[r2SCAN] zinc-blende SnSi: TDDFT absorption depth at 30.4 nm = 49.9 nm, TDDFT absorption depth at 58.4 nm = 206.2 nm, 30.4 nm reflectivity calculated with time-dependent DFT = 0.07 %, 58.4 nm reflectivity calculated with time-dependent DFT = 1.2 %
[r2SCAN] GaMo4Se4S4 (space group F-43m): TDDFT absorption depth at 30.4 nm = 27.4 nm, TDDFT absorption depth at 58.4 nm = 10.6 nm, 30.4 nm reflectivity calculated with time-dependent DFT = 0.20 %, 58.4 nm reflectivity calculated with time-dependent DFT = 19.4 %
[r2SCAN] UZrC2 (space group R-3m, #166): TDDFT absorption depth at 30.4 nm = 11.0 nm, TDDFT absorption depth at 58.4 nm = 11.0 nm, 30.4 nm reflectivity calculated with time-dependent DFT = 4.3 %, 58.4 nm reflectivity calculated with time-dependent DFT = 9.5 %
[r2SCAN] Cs2Ce2Te5 (space group Cmce, #64): TDDFT absorption depth at 30.4 nm = 64.2 nm, TDDFT absorption depth at 58.4 nm = 18.8 nm, 30.4 nm reflectivity calculated with time-dependent DFT = 0.20 %, 58.4 nm reflectivity calculated with time-dependent DFT = 3.2 %
[r2SCAN] B1 BaS: TDDFT absorption depth at 30.4 nm = 122.3 nm, TDDFT absorption depth at 58.4 nm = 7.9 nm, 30.4 nm reflectivity calculated with time-dependent DFT = 0.48 %, 58.4 nm reflectivity calculated with time-dependent DFT = 11.3 %
[r2SCAN] kagome FeSn: TDDFT absorption depth at 30.4 nm = 20.2 nm, TDDFT absorption depth at 58.4 nm = 25.4 nm, 30.4 nm reflectivity calculated with time-dependent DFT = 0.36 %, 58.4 nm reflectivity calculated with time-dependent DFT = 2.2 %
[r2SCAN] thiospinel MgCr2S4: TDDFT absorption depth at 30.4 nm = 140.8 nm, TDDFT absorption depth at 58.4 nm = 13.0 nm, 30.4 nm reflectivity calculated with time-dependent DFT = 0.14 %, 58.4 nm reflectivity calculated with time-dependent DFT = 12.5 %
[r2SCAN] MnIr6Ga5 (space group Immm, #71): TDDFT absorption depth at 30.4 nm = 12.9 nm, TDDFT absorption depth at 58.4 nm = 7.4 nm, 30.4 nm reflectivity calculated with time-dependent DFT = 1.63 %, 58.4 nm reflectivity calculated with time-dependent DFT = 16.8 %
[r2SCAN] PuIr3B2 (space group P6/mmm): TDDFT absorption depth at 30.4 nm = 13.2 nm, TDDFT absorption depth at 58.4 nm = 5.5 nm, 30.4 nm reflectivity calculated with time-dependent DFT = 2.47 %, 58.4 nm reflectivity calculated with time-dependent DFT = 18.7 %
[r2SCAN] HfMoP (space group P-62m, #189): TDDFT absorption depth at 30.4 nm = 7.9 nm, TDDFT absorption depth at 58.4 nm = 9.8 nm, 30.4 nm reflectivity calculated with time-dependent DFT = 2.61 %, 58.4 nm reflectivity calculated with time-dependent DFT = 35.4 %
[r2SCAN] UNiIr2 (space group P4/mmm): TDDFT absorption depth at 30.4 nm = 11.9 nm, TDDFT absorption depth at 58.4 nm = 5.4 nm, 30.4 nm reflectivity calculated with time-dependent DFT = 3.28 %, 58.4 nm reflectivity calculated with time-dependent DFT = 17.1 %
[r2SCAN] TiMoN2 (space group Pmmn, #59): TDDFT absorption depth at 30.4 nm = 11.1 nm, TDDFT absorption depth at 58.4 nm = 4.8 nm, 30.4 nm reflectivity calculated with time-dependent DFT = 1.23 %, 58.4 nm reflectivity calculated with time-dependent DFT = 23.3 %
[r2SCAN] γ-TiAl: TDDFT absorption depth at 30.4 nm = 15.3 nm, TDDFT absorption depth at 58.4 nm = 52.4 nm, 30.4 nm reflectivity calculated with time-dependent DFT = 0.62 %, 58.4 nm reflectivity calculated with time-dependent DFT = 4 %
[r2SCAN] GdAl2 (space group Fd-3m): TDDFT absorption depth at 30.4 nm = 26.2 nm, TDDFT absorption depth at 58.4 nm = 41.8 nm, 30.4 nm reflectivity calculated with time-dependent DFT = 0.73 %, 58.4 nm reflectivity calculated with time-dependent DFT = 0.64 %
[r2SCAN] OsSi2 (space group Cmce, #64): TDDFT absorption depth at 30.4 nm = 31.7 nm, TDDFT absorption depth at 58.4 nm = 10.2 nm, 30.4 nm reflectivity calculated with time-dependent DFT = 0.66 %, 58.4 nm reflectivity calculated with time-dependent DFT = 36.9 %
[r2SCAN] Gd2PtAl6Si4 (space group R-3m, #166): TDDFT absorption depth at 30.4 nm = 34.6 nm, TDDFT absorption depth at 58.4 nm = 50.9 nm, 30.4 nm reflectivity calculated with time-dependent DFT = 0.46 %, 58.4 nm reflectivity calculated with time-dependent DFT = 2.05 %